compound & space group & system & method & remark & separation of the titanium–oxygen neighbours most extended by the load at 27.5% applied tensile strain [angstrom] & separation of the titanium–oxygen neighbours most extended by the load at 30% applied tensile strain [angstrom] \\
\hline
cubic SrTiO$_{3}$ & No. 221 & cubic perovskite structure, in tension along [100], other stresses relaxed & r2SCAN & in r2SCAN the structure is unstable, or nearly so, even before it's strained & 2.490 & 2.539 \\